Computed values

Task: estimate the HSE result for a Ga vacancy near the interface between Al$_{2}$O$_{3}$ and As-terminated In$_{0.5}$Ga$_{0.5}$As(001) (5.4 Å into the In0.5Ga0.5As from interface 2, the lower As-terminated (001) face of In0.5Ga0.5As against Al2O3, at a site bonded to 4 As) (remark: one site in one model; the defect moves or rebonds away from this site; includes a wider rearrangement of the stack; not converged with the cell's size; this method missed its lab check).
Answer: transition level above valence band of In0.5Ga0.5As (+1/-1) 0.48 eV, transition level below conduction band of In0.5Ga0.5As (+1/-1) 0.04 eV, transition level above valence band of amorphous Al2O3 (+1/-1) 4.07 eV and transition level below conduction band of amorphous Al2O3 (+1/-1) 1.37 eV